Computed values

r2SCAN run on Ru-Al compound RuAl in No. 221, Cu dopant on a Ru site, CsCl prototype, 108 atoms in the defect-free supercell (remark: not checked against measurements) finished: site preference energy favouring this site over Cu on the Al site, under Ru-rich conditions = 0.72 eV